r2SCAN+rVV10 predicts that Bi2Sn2Te5 [P-3m1] has a nearest neighbours (Bi–Te) of 3.06 Å and a nearest neighbours (Sn–Te) of 3.14 Å.
r2SCAN+rVV10 predicts that Sr2CuO2Br2 [I4/mmm] has a nearest neighbours (Cu–O) of 1.99 Å, a nearest neighbours (Sr–O) of 2.59 Å and a nearest neighbours (Cu–Br) of 3.06 Å.
r²SCAN gives BaRuF6 [R-3m] a nearest neighbours (Ru–F) of 1.92 Å and a nearest neighbours (Ba–F) of 2.79 Å.
r2SCAN+rVV10 predicts that Cd(OH)2 [P-3m1] has a nearest neighbours (O–H) of 0.97 Å and a nearest neighbours (Cd–O) of 2.30 Å.
r2SCAN+rVV10 gives Ag3BiTe4 [C2/m] a nearest neighbours (Ag–Te) of 2.76 Å and a nearest neighbours (Bi–Te) of 3.08 Å.
r2SCAN+rVV10 gives defect chalcopyrite HgAl2Te4 a nearest neighbours (Al–Te) of 2.63 Å and a nearest neighbours (Hg–Te) of 2.83 Å.
r²SCAN predicts that Cu2SnO3 [Imm2] has a nearest neighbours (Cu–O) of 1.96 Å and a nearest neighbours (Sn–O) of 1.99 Å.
r²SCAN gives NdNiP [P63/mmc] a nearest neighbours (Ni–P) of 2.28 Å, a nearest neighbours (Nd–Ni) of 3.05 Å and a nearest neighbours (Nd–P) of 3.05 Å.
r²SCAN predicts that olivine-type NaTbGeO4 has a nearest neighbours (Ge–O) of 1.73 Å, a nearest neighbours (Tb–O) of 2.23 Å and a nearest neighbours (Na–O) of 2.38 Å.
r²SCAN predicts that CrBAsO [Pmc21] has a nearest neighbours (B–O) of 1.53 Å, a nearest neighbours (B–As) of 2.12 Å and a nearest neighbours (Cr–O) of 2.14 Å.
r²SCAN gives Ag2AuF8 [C2/m] a nearest neighbours (Au–F) of 1.95 Å and a nearest neighbours (Ag–F) of 2.14 Å.
r²SCAN predicts that caesium aluminate (CsAlO2) [Fd-3m] has a nearest neighbours (Al–O) of 1.76 Å and a nearest neighbours (Cs–O) of 3.37 Å.
r²SCAN predicts that Sr2SmSbO6 [P21/c] has a nearest neighbours (Sb–O) of 1.99 Å, a nearest neighbours (Sm–O) of 2.29 Å and a nearest neighbours (Sr–O) of 2.53 Å.
r²SCAN predicts that BaMg(SO4)2 [R-3] has a nearest neighbours (S–O) of 1.48 Å, a nearest neighbours (Mg–O) of 2.08 Å and a nearest neighbours (Ba–O) of 2.87 Å.
r²SCAN predicts that monoclinic monocalcium gallate has a nearest neighbours (Ga–O) of 1.83 Å and a nearest neighbours (Ca–O) of 2.27 Å.
r²SCAN predicts that CaAl2SiO6 [Cc] has a nearest neighbours (Si–O) of 1.60 Å, a nearest neighbours (Al–O) of 1.73 Å and a nearest neighbours (Ca–O) of 2.35 Å.
r²SCAN predicts that Zn3GaB6PO12 [R3m] has a nearest neighbours (B–O) of 1.46 Å, a nearest neighbours (Ga–O) of 1.91 Å, a nearest neighbours (Zn–O) of 1.98 Å and a nearest neighbours (Zn–P) of 2.23 Å.
r2SCAN+U predicts that NdTiO3 [Pnma] has a nearest neighbours (Ti–O) of 2.03 Å and a nearest neighbours (Nd–O) of 2.35 Å.
r2SCAN+U gives K3Ni2F7 [I4/mmm] a nearest neighbours (Ni–F) of 1.99 Å and a nearest neighbours (K–F) of 2.62 Å.
r2SCAN+rVV10 gives Mo2TeS3 [P3m1] a nearest neighbours (Mo–S) of 2.40 Å and a nearest neighbours (Mo–Te) of 2.70 Å.
r2SCAN+U gives gaudefroyite (Ca4Mn3O3(BO3)3(CO3)) a nearest neighbours (C–O) of 1.29 Å, a nearest neighbours (B–O) of 1.38 Å, a nearest neighbours (Mn–O) of 1.88 Å and a nearest neighbours (Ca–O) of 2.33 Å.
r²SCAN gives plutonium oxide chloride (PuOCl) [P4/nmm] a nearest neighbours (Pu–O) of 2.34 Å and a nearest neighbours (Pu–Cl) of 3.12 Å.
r²SCAN predicts that Cs2Na2IrO4 [C2/m] has a nearest neighbours (Ir–O) of 1.91 Å, a nearest neighbours (Na–O) of 2.34 Å and a nearest neighbours (Cs–O) of 2.92 Å.
r²SCAN predicts that epsilon-AuSn2 has a nearest neighbours (Au–Sn) of 2.75 Å.
r2SCAN+rVV10 gives lithium yttrium borohydride (LiY(BH4)4) [P-42m] a nearest neighbours (B–H) of 1.20 Å, a nearest neighbours (Li–H) of 2.03 Å and a nearest neighbours (Y–H) of 2.30 Å.
r2SCAN+rVV10 predicts that CsLaS2 [R-3m] has a nearest neighbours (La–S) of 2.92 Å and a nearest neighbours (Cs–S) of 3.52 Å.
r2SCAN+U gives A-site-ordered perovskite TbCu3Fe4O12 a nearest neighbours (Cu–O) of 1.86 Å, a nearest neighbours (Fe–O) of 1.99 Å and a nearest neighbours (Tb–O) of 2.58 Å.
r²SCAN gives Co4MnSe8 [F-43m] a nearest neighbours (Co–Se) of 2.34 Å and a nearest neighbours (Mn–Se) of 2.40 Å.
r2SCAN+rVV10 gives TiGeTe6 [C2/m] a nearest neighbours (Ti–Ge) of 2.65 Å, a nearest neighbours (Ge–Te) of 2.72 Å, a nearest neighbours (Te–Te) of 2.82 Å and a nearest neighbours (Ti–Te) of 2.83 Å.
r2SCAN+U+rVV10 predicts that Tl2MnF5·H2O [Cmcm] has a nearest neighbours (O–H) of 0.98 Å, a nearest neighbours (H–F) of 1.73 Å, a nearest neighbours (Mn–F) of 1.86 Å and a nearest neighbours (Tl–O) of 2.76 Å.
r²SCAN predicts that BeP2N4 [R-3] has a nearest neighbours (P–N) of 1.62 Å and a nearest neighbours (Be–N) of 1.72 Å.
r²SCAN predicts that SrScO(BO3) [Pnma] has a nearest neighbours (B–O) of 1.36 Å, a nearest neighbours (Sc–O) of 2.08 Å and a nearest neighbours (Sr–O) of 2.46 Å.